Calculated properties

- indium zinc oxide (amorphous, 1 In per 5 Zn), In atom (neighbours O at 2.13, 2.15, 2.17, 2.18, 2.19 and 2.22 Å; nearest metal Zn at 2.86 Å; 4.42 Å from the defect) at interstitial H (charge 0; as H on metal; nearest metals Zn at 1.8 Å, In at 2.0 Å, Zn at 2.8 Å, Zn at 2.9 Å and Zn at 3.0 Å): HSE06 on r²SCAN geometries (remark: a learned potential made the glass; the structure isn't a minimum in HSE06; this method's Ga and In couplings were 30 to 70% too small in two measured radicals; the isotropic part lacks core polarization; this form is never the stable one in HSE06) Fermi contact term for ¹¹⁵In -17.7 MHz, ¹¹⁵In hyperfine interaction along the principal axis of weakest coupling -14.8 MHz, ¹¹⁵In hyperfine interaction along the principal axis of second-strongest coupling -19.1 MHz, strongest principal hyperfine coupling to the indium-115 nucleus -19.3 MHz
- low-density a-InGaZnO4 (ρ = 5.24 g/cm³), Ga atom (bonded to 5 O; 2.37 Å from the defect) at interstitial H (charge -1; as a hydroxyl; nearest metals Ga at 2.4 Å, Zn at 2.5 Å, Ga at 3.1 Å, Ga at 3.6 Å and Zn at 3.6 Å): DFT-r2SCAN (remark: not checked against measurements; a learned potential made the glass; it may ionize in a larger cell; metals trap two of the electrons, and in HSE06 such forms are almost never as stable as charge +1; includes a lasting rearrangement of the glass; without the cell's charged background, about 0.2 eV higher per unit of positive charge; with the core hole its sign may differ) initial-state chemical shift of the Ga 1s binding energy from its mean in the defect-free film -0.42 eV, defect-induced initial-state shift in the Ga 1s binding energy of the same atom -0.12 eV
- one added water molecule (whole or as two hydroxyls) in amorphous In-Ga-Zn oxide (In:Ga:Zn = 1:1:2), at a site beside a void where it rests at charge 0 as two hydroxyls, with O bonded to Zn at 1.92 Å, Zn at 2.08 Å, In at 2.35 Å, and O bonded to Ga at 1.83 Å, Zn at 1.97 Å, Fermi level at the conduction band minimum, against water vapour: HISS (remark: a learned potential made the glass; not checked against measurements, and a related check on crystals missed; without dispersion; one site in one model) defect formation energy, q = 0 -1.60 eV
- HBr adsorbed on the clean Rh(111) surface, coverage 1.01 per nm², reacted: split into Br (on Rh) and H (on Rh), 1 Br-H bond opened: vdW-DF2 (remark: the same calculation in r2SCAN+rVV10 missed its lab check; other products may be lower) reactive chemisorption energy, gas-phase reference (negative = exothermic) -1.60 eV
- Si(100)(2×1)-H, one H atop each dimer atom, etch step (*Si)2(*SiH)SiH + Br2(g) → (*Si)2SiHBr + *SiHBr (Br2 breaking the Si-Si dimer bond), 1.18 nm² surface cell: transition-state theory on rev-vdW-DF2//r²SCAN+rVV10 (remark: r2SCAN+rVV10 missed its lab check on barriers; a lower path may exist) log10 of the pseudo-first-order rate constant in s⁻¹ per free site, from the gas at 1 Torr and 25 °C 1.9, log10 of the pseudo-first-order rate constant in s⁻¹ per free site, from the gas at 1 Torr and 250 °C 2.1, log10 of the pseudo-first-order rate constant in s⁻¹ per free site, from the gas at 1 Torr and 600 °C 2.3, log10 k (k in s⁻¹) at 25 °C, starting from the adsorbed state 6.5, log10 k (k in s⁻¹) at 250 °C, starting from the adsorbed state 9.1, log10 k (k in s⁻¹) at 600 °C, starting from the adsorbed state 10.5
- tetragonal PbTiO3(001) thin film (space group P4mm) with platinum (001) top and bottom electrodes shorted together, 17 cation planes thick, ending in TiO2, fcc Pt strained to fit the film, abrupt single-domain model, with Hf in place of all the outermost cations at its top interface: r²SCAN+rVV10 (remark: not checked against measurements) interface-averaged electron Schottky barrier in the up-polarized state minus that in the down-polarized state 0.86 eV, energy asymmetry between the polar states, E(Pup) − E(P_down) -0.98 J/m^2, top-electrode voltage needed to cancel the built-in energy bias between the two polarities, to first order 0.51 V
- AlMe3 adsorbed on fluorinated monoclinic HfO2(001), with 7.6 bridging F per nm², 0.95 intact molecules per nm²: ωB97M-V//r²SCAN+rVV10 (remark: not checked against measurements; one of several forms of this termination; counts from the monomer, though the vapour can be largely dimers; the surface is metastable, as it has a lower form) E_slab+ads − E_slab − E_ads,free -1.79 eV
- fluorinated α-Al2O3(0001) with 15.3×10¹⁴ F/cm², reaction Al(CH3)* + F* + CH4(g) → Al(CH3)2* + HF(g) at a top Al atom (originally bonded to 3 O and 3 F), 1.37 nm² surface cell: HSE06-D3(BJ)//r²SCAN+rVV10 (remark: not checked against measurements) energy of reaction for ligand uptake 3.06 eV
- W(110) (clean surface), tricarbonyl(trimethylenemethane)ruthenium adsorbed on a full inhibitor layer of acetylacetone (enol) (bound by Hacac → C5H7O2* + ½ H2; 2.7 per nm²), 1.48 nm² supercell: rev-vdW-DF2//r²SCAN+rVV10 (remark: not checked against measurements) energy of molecular adsorption, with negative values meaning bound -0.40 eV
- Mo(110) (clean surface), reaction [C4H7O]* + Hf(NMe2)4 → NMe2* + [C4H7O]Hf(NMe2)3* (Hf(NMe2)4 = tetrakis(dimethylamido)hafnium) at a full inhibitor layer of butanal (bound by butanal → C4H7O* + ½ H2; 5.9 per nm²), less one molecule per cell,, 1.54 nm² supercell: rev-vdW-DF2//r²SCAN+rVV10 (remark: not checked against measurements; from a constrained structure, not a true saddle) transition-state energy relative to the separated reactants 3.68 eV, reaction barrier from the adsorbed state 4.31 eV
- one Ru atom on free-standing monolayer h-BN with a six-atom hole (one ring) whose 6 rim atoms each carry one H: HSE06+rVV10 on r²SCAN+rVV10 geometries (remark: the same calculation in r2SCAN+rVV10 missed its lab check; the atom pulls one of the sheet's from its place) ΔETS for atom permeation, referenced to the gas-phase atom -0.97 eV, energy of the penetration transition state referenced to the adatom on the pristine sheet -0.17 eV
- a-SiO2 functionalized with OH at 4.1 groups/nm², C atom (in a molecule with no bond to the surface; bonded to 3 H and C; one of 3 alike) of intact adsorbed dicobalt hexacarbonyl tert-butylacetylene, surface concentration Γ = 0.69 nm⁻²: r²SCAN on r²SCAN+rVV10 geometries (remark: one small patch, and a learned potential made the glass; the surface is metastable, as it has a lower form) atoms-in-molecules (AIM) charge on C in the ground state 0.05 e, final-state Bader charge of C, including the core-hole charge -1.10 e, adsorbate's uptake of Bader electrons in response to core ionisation (overstates the charge transfer) 0.06, spread of initial-state C 1s binding-energy shifts over like sites (maximum minus minimum) 0.33 eV
- ordered In0.125Al0.875N (Cm, No. 8), As_i, chemically ordered alloy: DD-RSH-CAM (remark: a lower state may be missing; the guest may have taken a host atom's site; an unsure finite-size correction; this method missed its lab check) transition level ε(+5/+3) measured from the VBM 1.95 eV, transition level ε(+5/+3) measured down from the CBM 3.28 eV
- dissociative ionization of gaseous GeF(NH2)3 into Ge(NH2)3 + F⁺ + 2 e⁻ by electron impact: PBE0-D3(BJ)//ωB97X-D3(BJ) (remark: not checked against measurements) thermochemical threshold Eth(0 K) 22.86 eV
- indium gallium oxide (amorphous, 1 In per 1 Ga), In atom (bonded to 6 O at 2.04 to 2.38 Å), defect-free, melt-quenched sample 3: DFT-r2SCAN (remark: such values missed their lab check, which had only other elements; a learned potential made the glass) ¹¹⁵In quadrupole coupling C_Q (eQV_zz/h) 260 MHz, EFG asymmetry parameter η 0.82
- 3-atom silver nucleus on the clean NiAl(110) surface, unreacted with the surface: RPBE (remark: the same calculation in r2SCAN+rVV10 missed its lab check) energy of the heaped or upright form less the flat-lying form 0.54 eV